{"compound": "CuCo2InO4", "space_group": "C2/m", "method": "PBEsol", "E_form [eV/atom]": -0.94}
{"compound": "LiAsO2", "space_group": "P3m1", "system": "in the LiSbO2 lattice", "method": "HSE06@PBE", "calculated smallest direct gap [eV]": 2.981}
{"compound": "w-AlN", "system": "+2% strain applied along the [0001] axis", "method": "PBE0", "calculated Eg [eV]": 6.25, "observed": "unstrained AlN (2H, P63mc): band gap = 6.2 eV (300 K)"}
{"compound": "IrAgCu2", "space_group": "Pmm2", "method": "PET-OMat-S (machine-learned potential)", "remark": "without LO-TO splitting", "highest-frequency Γ mode without LO–TO splitting [cm⁻¹]": 223}